{"compound": "tetragonal CdSn3O4", "space_group": "P4mm", "method": "rev-vdW-DF2", "remark": "without LO-TO splitting", "maximum zone-center phonon frequency (no LO-TO splitting) [cm-1]": 511}
{"compound": "tetragonal HfTiZr2S8", "space_group": "I-42m", "method": "DFT-PBE", "remark": "without LO-TO splitting", "maximum zone-center phonon frequency (no LO-TO splitting) [cm-1]": 387}